{"compound": "Nb3ZrO8", "space_group": "Pmm2", "method": "MACE-MPA-0 (machine-learned potential)", "mean atomic volume [Å3/atom]": 11}
{"compound": "Na6PBi", "space_group": "P-6m2", "method": "PET-OMAD-S (machine-learned potential)", "remark": "without LO-TO splitting", "top zone-centre optical mode [cm-1]": 214}
{"compound": "CdZnS2", "space_group": "P-4m2", "method": "SevenNet-l3i5 (machine-learned potential)", "mean atomic volume [Å3/atom]": 23}
{"compound": "Li3Hg", "space_group": "Fm-3m", "system": "-0.8% biaxial strain in the (110) plane", "method": "DFT-PBEsol", "volumetric mass density [g cm⁻³]": 5.436, "avg. NN distance rNN [Å]": 2.787, "d_min(Hg–first shell) [Å]": 2.789, "distance from mercury to the furthest atom in its first coordination sphere [Å]": 2.812, "out-of-plane strain normal to (110) [%]": 0.553}
{"compound": "B1 BaTe", "system": "-3% [111] uniaxial strain", "method": "B3PW91", "calculated minimum vertical band gap [eV]": 2.928}
{"compound": "HfTi3Si8", "space_group": "C222", "system": "-1.2% biaxial strain in the (001) plane", "method": "DFT-PBE", "lattice parameter a [Å]": 4.813, "unit-cell parameter b [Å]": 8.560, "lattice parameter c [Å]": 8.394, "volumetric mass density [g cm⁻³]": 5.251, "avg. NN distance rNN [Å]": 2.541, "d_min(Si–first shell) [Å]": 2.529}
{"compound": "In2ZrN2S2", "space_group": "P-6m2", "method": "SevenNet-l3i5 (machine-learned potential)", "mean atomic volume [Å3/atom]": 18}
{"compound": "RuFe", "space_group": "R-3m", "method": "DFT-PBE", "remark": "not the ground state", "volumetric mass density [g cm⁻³]": 10.20, "avg. NN distance rNN [Å]": 2.610, "lattice parameter a [Å]": 2.638, "lattice parameter c [Å]": 12.71, "min. NN distance for Ru [Å]": 2.610}
{"compound": "NbSbBr", "space_group": "P-6m2", "system": "-1% biaxial strain in the (0001) plane", "method": "rev-vdW-DF2", "mean atomic volume [Å3/atom]": 23}
{"compound": "rutile TiO2", "system": "-2% equibiaxial strain in (001)", "method": "DFT-PBEsol", "calculated minimum vertical band gap [eV]": 1.832, "observed": "unstrained TiO2 (rutile, P42/mnm): smallest direct gap = 3.2 eV"}
{"compound": "BaCd2Sb2", "space_group": "P-3m1", "method": "PBE+D3(BJ)", "mean atomic volume [Å3/atom]": 32}
{"compound": "Pb2HfTiO6", "space_group": "P4/mmm", "method": "DFT (LDA)", "E_f [eV per atom]": -2.8}